rev-vdW-DF2 gives trigonal Ta2SiSeTe (space group P3m1) (-1% uniaxial strain along [1-100]) a calculated VBM–CBM gap of 0.00 eV.
PBEsol predicts that Zr3VC2P2 (space group P-3m1) has an E_f of -1.04 eV/atom.
GFN1-xTB (tight binding) predicts that orthorhombic HfSi6C7 (space group Imm2) has a calculated VBM–CBM gap of 1.25 eV.
r2SCAN gives tetragonal BaZnGa2Ge (space group I-4m2) an E_f of -0.41 eV/atom.
HSE06 gives monoclinic La2Si2O7 (space group C2/m) (at 10 GPa) a calculated min. direct gap of 6.521 eV and a median photon energy hν for optical transitions of 12.57 eV.
PBEsol predicts that tetragonal RuCu4Ag4 (space group I4/mmm) has a lowest optical phonon frequency at Γ (imaginary shown as negative) of 78.70 cm-1.
r2SCAN gives trigonal BaMg2AsBi (space group P3m1) an E − E(Cm order, 50% unlike pairs) of 0.000 meV/atom.
PET-OMat-S (machine-learned potential) gives Mn7Si (space group Fm-3m) a Hill-averaged shear modulus G_H of 58.98 GPa, a Young's modulus E in the Hill approximation of 151.3 GPa, a single-crystal elastic constant C11 of 135.6 GPa, a single-crystal elastic constant C12 of 106.5 GPa, a single-crystal elastic constant C44 of 134.7 GPa and a Poisson's ratio (Hill) of 0.283.
PET-OMat-S (machine-learned potential) gives trigonal SnGe4Si7 (space group P3m1) an atomic volume of 22.5 Å^3/atom.
PBEsol gives tetragonal Zr4Ti3Al5V4 (space group I4mm) (on the lattice of Zr4Ti3Mn5V4) an electronic DOS in a window of about ±0.4 eV centered on the Fermi energy of 1.121 states/eV per atom.
PBEsol gives trigonal TlPtBiO6 (space group P312) (+1.6% biaxial strain in the (10-10) plane, other dimensions held) a calculated VBM–CBM gap of 0.00 eV.
r2SCAN gives MgAgScSe3 (space group Cm) (remark: doubtful) a hole conductivity effective mass (directional harmonic mean) of 1.360 m₀.